Calculated properties

In3Ga2P2As3 (R3m) was studied in PET-OMat-S (machine-learned potential), where its minimum optical phonon frequency ω_min at the Γ point (imaginary modes negative) equals 33.61 cm-1.
CH3N3O2Se (P-1, no. 2) (at a pressure of 6 GPa) was studied in rVV10, where its minimum optical phonon frequency ω_min at the Γ point (imaginary modes negative) equals 56.23 cm-1.
W5HfTa4 (P4/mmm, no. 123) was studied in PET-OMat-S (machine-learned potential), where its minimum optical phonon frequency ω_min at the Γ point (imaginary modes negative) equals 36.67 cm-1.
Within r²SCAN, SnNa2MgTe4 (I-4, no. 82) (remark: doubtful: it relaxed to a cell whose proportions differ from the given one's by over 8%) is found to have a minimum optical phonon frequency ω_min at the Γ point (imaginary modes negative) of 34.43 cm-1, a one-third of the trace of the high-frequency dielectric tensor of 5.320 and a static refractive index n(0) averaged over directions of 2.306.
Al5Pt3Ti (Imm2, no. 44) was studied in PET-OMAD-S (machine-learned potential), where its minimum optical phonon frequency ω_min at the Γ point (imaginary modes negative) equals 79.66 cm-1.
Mn8Ge (I4/mmm, no. 139) was studied in PET-OMat-S (machine-learned potential), where its minimum optical phonon frequency ω_min at the Γ point (imaginary modes negative) equals -68.77 cm-1.
Within GGA-PBEsol, PbPd5Ge (P4/mmm, no. 123) is found to have a minimum optical phonon frequency ω_min at the Γ point (imaginary modes negative) of 82.93 cm-1.
Within PET-MAD-S 1.6 (machine-learned potential), B4NPSb2 (R3m, no. 160) is found to have a minimum optical phonon frequency ω_min at the Γ point (imaginary modes negative) of -66.67 cm-1.
PuB12 (Fm-3m, no. 225) was studied in GGA-PBEsol, where its minimum optical phonon frequency ω_min at the Γ point (imaginary modes negative) equals 237.0 cm-1.
Within GGA-PBEsol, La4SbP2Se (P2/m, no. 10) is found to have a minimum optical phonon frequency ω_min at the Γ point (imaginary modes negative) of 76.83 cm-1.
Within PET-OMat-S (machine-learned potential), SrCd5Se6 (C2/m) is found to have a minimum optical phonon frequency ω_min at the Γ point (imaginary modes negative) of 30.77 cm-1.
Within MACE-MPA-0 (machine-learned potential), CuCaAs (I4_1md, no. 109) is found to have a minimum optical phonon frequency ω_min at the Γ point (imaginary modes negative) of 80.15 cm-1.